a free-standing (111) film of 5 cation layers cut from polar orthorhombic (Pca21) HfO2, polar axis c, with 3 NH3 taken up on each face per 45 Å² cell by r2SCAN+rVV10 (remark: the same calculation in HSE06 missed its lab check; sensitive to the arrangement of H; the k-mesh can miss a band edge) → ionization energy from the bulk VBM at the positive polar surface 3.82 eV, ionisation energy from the bulk band edge (polarisation's negative face) 5.42 eV
slab model of the monoclinic ZrO2 (111) surface (P21/c, free-standing, 3 cation layers), relaxed in-plane lattice parameters, as-cut surface areas, clean surfaces by HSE06 on r2SCAN+rVV10 geometries (remark: not checked against measurements; the k-mesh can miss a band edge) → ionisation energy (mean of both faces) 7.92 eV, E_ea averaged over the two sides 2.44 eV, calculated bandgap energy (counting any surface states) 5.48 eV
free-standing (112) slab of tetragonal (P42/nmc) Hf0.5Zr0.5O2 with 8 cation layers, indices based on a 3.6 × 3.6 × 5.2 Å unit cell, alternating Hf/Zr layers, 2 substitution(s) of 2 F for one O per 37 Å² on each side by r2SCAN+rVV10 (remark: not checked against measurements; the k-mesh can miss a band edge) → ionisation energy (mean of both faces) 9.54 eV, E_ea averaged over the two sides 4.47 eV, calculated bandgap energy (counting any surface states) 5.08 eV
self-supporting (100)-cut sheet of tetragonal anatase (I41/amd) TiO2 made up of 6 layers of cations, clean surface by r2SCAN+rVV10 (remark: the same calculation in HSE06 missed its lab check; the k-mesh can miss a band edge) → ionization energy (IE) from the bulk VBM to the mean vacuum level of the two faces 7.44 eV